Computed values

self-consistent phonons (a learned potential corrected by r²SCAN, on DFT's structure as the potential relaxed it when warm) run on CrB-type YSi, temperature: 300 finished: minimum static SCPH frequency in the supercell at 300 K with a machine-learned potential corrected to r2SCAN = 51 1/cm, lowest cell-doubling ω_static (SCPH, 300 K, r2SCAN-corrected MLP) = 83 1/cm, static SCPH frequency of the lowest zone-center optical mode at 300 K using an r2SCAN-corrected MLIP = 152 1/cm, SCPH anharmonicity parameter σ at T = 300 K with quantum nuclear motion, using an interatomic potential corrected to the r2SCAN level = 0.16, volume at 300 K from SCPH with an r2SCAN-corrected machine-learned potential = 21.94 Å³ per atom, SCPH phonon free energy at 300 K using a machine-learned potential corrected to r2SCAN = -2.4 meV/atom
r2SCAN run on MgHfPt₂ (Fm3̄m) finished: mean atomic volume = 17 Å³ per atom
r2SCAN run on Ba₄Hf₃TiO₁₂ (P4/mmm) finished: shear modulus = 111 GPa, Young's modulus = 275 GPa
r2SCAN run on MgSc₂S₄ thiospinel finished: shear modulus = 29 GPa, Young's modulus = 78 GPa
anisotropic Eliashberg theory in r²SCAN run on NbVB₄ (P6/mmm) finished: Tc (anisotropic Eliashberg, r2SCAN) = 3.4 K
r²SCAN, from the Fermi surface run on TaV₂W₂Si₁₀ (I4/mmm) finished: average Drude plasma frequency = 3.47 eV
Boltzmann equation in r²SCAN run on orthorhombic NdFeO₃ finished: Wigner coherence term as a fraction of the total lattice thermal conductivity at 300 K (r2SCAN, Boltzmann transport) = 10.15 %, average relative linewidth ⟨Γ/ω⟩ at 300 K from the r2SCAN phonon Boltzmann equation = 2.96 %
r²SCAN+rVV10 run on Zn₃V₂O₈ (Cmce) finished: ρ_calc = 4.96 g/cc, formation energy ΔEcp relative to the most competing phases = -19 meV/atom, cohesive energy Ec = 5.07 eV/atom; vs observed: density 5000 kg/m³
hybrid HSE06, at 300 K with vibrations run on CuInSnSe4 (Imma) finished: V(300 K) from first-order QHA with HSE06 = 24.62 Å³ per atom
r2SCAN run on Ce₅Si₃ (P6₃/mcm) finished: ΔEf = -0.6 eV/atom
a photodiode's simulation (drift-diffusion, with HSE06's gap and AMSET on r²SCAN's bands) run on Ba₂SrMoO₆ (P2₁/c) finished: photodetector bandwidth = 0.93 GHz, bandwidth-efficiency product = 0.93 GHz, saturation current density J_sat = 144.9 A/cm², QE (λ = 248 nm) = 100 %
Meep, on r²SCAN with the gap of HSE06 run on Li₂Si₃O₇ (Pbcm) finished: extinction ratio of the wire grid at 193 nm = 0.1 dB, wire grid polarizer transmission (193 nm) = 97 %
HSE06 run on BaPbGeO5 (C2/c) finished: calculated Eg^dir = 2.85 eV
HSE06 run on AgZnGaTe3 (Cm) finished: calculated band gap = 0.9 eV
r²SCAN+U run on Er₂Cu₉Ti₁₂O₃₆ (P3̄) finished: ΔEf = -2.6 eV/atom
r²SCAN+U+rVV10, from the elastic constants run on MgO (Fm-3m) finished: longitudinal sound velocity vl (polycrystalline average) = 9.88 km/s, shear-wave speed in the polycrystal = 6.17 km/s, elastic Debye temperature = 962 K; vs observed: longitudinal speed of sound 9.699 km/s (rock salt, 298 K, Hill average of single-crystal elastic constants, ultrasonic pulse), transverse speed of sound 6.01 km/s (periclase, 298 K, isotropic average from elastic moduli), Debye temperature 941 K (periclase, single crystal, 298 K, from elastic constants)